| compound | symmetry | method | result |
|---|---|---|---|
| InRu2Zr3 | P4/mmm | r2SCAN meta-GGA | magnitude of CQ(In) 106 MHz; highest nuclear quadrupole resonance frequency of indium 17.6 MHz |
| Sr2Rh3CuBi4 | P-4m2 | r²SCAN+rVV10 | magnitude of CQ(Cu) 2.69 MHz; highest nuclear quadrupole resonance frequency of copper 1.34 MHz |
| Ba2CaAg6 | P6/mmm | r2SCAN meta-GGA | magnitude of CQ(Ca) 0.316 MHz; highest nuclear quadrupole resonance frequency of calcium 0.068 MHz; electric field gradient Vzz at Ag 8.14 ×10²¹ V/m²; asymmetry parameter η of the Ag EFG tensor 0.48 |
| Mg2Rh5InSi2 | P4/mbm | r2SCAN meta-GGA | magnitude of CQ(In) 62.7 MHz; highest nuclear quadrupole resonance frequency of indium 10.4 MHz; electric field gradient Vzz at Si -2.48 ×10²¹ V/m²; asymmetry parameter η of the Si EFG tensor 0.61 |